Calculated properties

formula & space group & system & functional & remark & net magnetic moment [μB per atom] \\
\hline
MnBaP & P4/nmm & (100) surface plane, t_film = 3.8 Å & PBEsol+SOC & - & 0.80 \\
Hf2ZrCo3 & P4/mmm & (110) surface, 4.4 Å film & DFT (r2SCAN) & - & 0.06 \\
PbFeO3 & R-3 & - & hybrid DFT (HSE06) & doubtful: the run may have ended in a false, metastable or unconverged electronic or spin state & 0.40 \\
Fe2Sr2BaO6 & I4/mmm & - & DFT-PBEsol & not the ground state & 0.76 \\
Ce2GeBr2 & P-3m1 & - & rev-vdW-DF2+SOC & - & 0.34 \\
PuBi & Fm-3m & - & HISS & not the ground state & 2.57 \\
AgCrTe2 & R-3m & (10-10) surface, 5.7 Å film & WC & - & 0.83 \\
FeCoNiAu3 & Pm & - & DFT-PBEsol & - & 0.85 \\
InNi8 & I4/mmm & (100) surface plane, t_film = 7.6 Å & BEEF-vdW & - & 0.45 \\
Cu2NiCo3 & P-6m2 & - & DFT (r2SCAN) & - & 0.96 \\
MnBaPF & P4/nmm & (100) surface plane, t_film = 7.9 Å & DFT (LDA) & - & 0.64 \\
Fe6SiGe2 & P-62m & (10-10) surface, 16.7 Å film & DFT (r2SCAN) & - & 1.54 \\
GaFe4W3 & Pmmm & - & DFT-PBEsol & doubtful & 0.49 \\
BiRuPb2O6 & P2_1/c & - & DFT (LDA) & not the ground state & 0.19 \\
LiCrSe2 & - & (11-20) film, about 7 Å thick ({110} on the underlying cubic axes), with Na for the outermost Li & DFT (r2SCAN) & - & 0.75 \\
Al2CoTa & P4/mmm & (110) surface plane, t_film = 8.0 Å & DFT (LDA) & - & 0.06 \\
Ga2Fe3Nb & P-3m1 & - & DFT-PBEsol & - & 0.12 \\
C-type Tm2Si2O7 & - & (110) surface plane, t_film = 5.3 Å & DFT-PBEsol & not the ground state & 0.36 \\
Mn2As & F-43m & (110) surface plane, t_film = 9.7 Å & DFT (LDA) & doubtful & 0.30 \\
Al3Co2Rh & P4/mmm & (110) surface plane, t_film = 8.2 Å & DFT-PBEsol & - & 0.02 \\
corundum-type V2O3 & - & (11-20) surface plane, t_film = 4.8 Å & hybrid DFT (HSE06) & - & 0.80 \\
Nb4VMn5 & P4/mmm & (110) surface, 6.3 Å film & DFT-PBEsol & doubtful & 0.38 \\
Co4Fe3 & I4/mmm & (001) surface plane, t_film = 9.8 Å & DFT (r2SCAN) & - & 2.22 \\
ZnPdYb & - & (001) thin film, thickness of about 8 Å, with substitution of the outermost Yb by Ce & rev-vdW-DF2 & 4f moments left out & 0.19 \\
CoAuS2 & R-3m & (10-10) surface plane, t_film = 3.8 Å & DFT-PBEsol & - & 0.04 \\
Cu2YO4 & I4_1/a & - & optPBE-vdW & - & 0.13 \\
FePd6Zn5 & C2/m & (100) surface, 6.5 Å film & DFT-PBEsol & - & 0.30 \\
Fe3Si4 & C2/m & (001) surface, 8.9 Å film & hybrid DFT (HSE06) & - & 0.80 \\
Co4NiCu2 & R3m & (11-20) surface, 4.9 Å film & WC & - & 1.10 \\
Ta2CuO6 & P-1 & - & LDA+U & not the ground state & 0.11 \\
CoSc2Mg2 & I4/mmm & (001) surface plane, t_film = 10.0 Å & DFT-PBEsol & - & 0.09 \\
Ni3PdFe2Mn2 & P4/mmm & (110) surface plane, t_film = 7.5 Å & DFT (r2SCAN) & - & 2.08 \\